Computed values

Task: estimate the GGA-PBEsol result for ordered Mo₀.₅W₀.₅O₃ (P4mm) (+2.4% equibiaxial strain in (110)) (remark: doubtful: the cells may differ in a second way, such as a distortion that only some of them made, so their differences needn't come from the stated change).
Answer: calculated band gap E_g 0.44 eV